r2SCAN run on LiCa2InO4 [P2/m] finished: energy separation ΔE to the next valence band = 0.00 eV
r2SCAN run on L21 AlCo2Zr finished: density of states at the Fermi energy = 0.24 per eV per atom
HSE06 run on NiSiF6 [P-31c] finished: calculated minimum direct band gap = 6.55 eV
r2SCAN run on TiCu2 [Cmcm] finished: calculated VBM–CBM gap = 0.0 eV